## CF-type monocalcium aluminate, (100) slab
DFT-r2SCAN results
IP: 3.37 eV

## Mg2Ga4Si5O18 (space group Cccm)
DFT-r2SCAN results
calculated density: 3.12 g/cm³
formation energy ΔEcp relative to the most competing phases: 21 meV per atom
atomization energy per atom: 5.77 eV/atom

## yuanjiangite (AuSn)
DFT (LDA) results
calculated density: 11.94 g/cm³
formation energy ΔEcp relative to the most competing phases: -45 meV per atom
Fermi-level density of states: 0.33 per eV per atom
lab value: density = 11.6 g/cm³ (NiAs type)

## LaMoO3 (space group Pnma), temperature: 300
r²SCAN+U results
Γ_4ph/Γ_total of heat-carrying phonons at 300 K (r2SCAN+U, BTE): 8.1 %
thermal-conductivity-weighted median phonon mean free path Λ50 at 300 K (Boltzmann transport, r2SCAN with Hubbard U): 40.6 nm

## La4Ti3O12 (space group R-3), (10-17) slab
DFT-r2SCAN results
surface energy γ: 1.10 J/m^2

## Ca6HfO8 (space group Fm-3m)
DFT-r2SCAN results
mean atomic volume: 14.4 Å^3/atom

## SmAuGa3 (space group I4mm)
DFT-r2SCAN results
calculated density: 9.45 g/cm³
formation energy ΔEcp relative to the most competing phases: -23 meV per atom
Fermi-level density of states: 0.22 per eV per atom

## Pd4GeSb (space group Pnma), (110) surface
DFT-r2SCAN results
workfunction: 4.63 eV

## TaGe (space group Pnma)
DFT-r2SCAN results
net spin moment: 0.00 μ_B/atom

## CaMgF4 (space group C2/c)
DFT-r2SCAN results
calculated density: 3.18 g/cm³
formation energy ΔEcp relative to the most competing phases: 36 meV per atom
atomization energy per atom: 5.22 eV/atom

## antiperovskite Sc3SnC
DFT-r2SCAN results
mean atomic volume: 18.5 Å^3/atom

## Bi2OS2 (space group P4/nmm)
rev-vdW-DF2 results
calculated density: 7.51 g/cm³
formation energy ΔEcp relative to the most competing phases: -7 meV per atom

## ecandrewsite (zinc metatitanate)
r²SCAN+U results
shear modulus of elasticity: 62 GPa
E-modulus: 168 GPa

## CaSnI4 (space group C2/m), gap: HSE06, wavelength: 248, thickness: 500
r²SCAN with independent particles and HSE06's gap results
spread of the absorption onset energy E_onset between polarisations: 0.39 eV
absorption coefficient at 248 nm: 69.43 per μm
theoretical maximum solar cell efficiency for a film 500 nm thick: 2.7 %
IPA optical dielectric constant: 4.60
Abbe value: 10.1

## Y2MoO5 (space group Pnma)
r²SCAN+U results
ΔEf: -3.24 eV/atom

## chalcopyrite silver gallium telluride
DFT-r2SCAN results
r2SCAN high-frequency relative permittivity: 9.99
lab value: electronic permittivity = 11.86 (chalcopyrite, in the basal plane)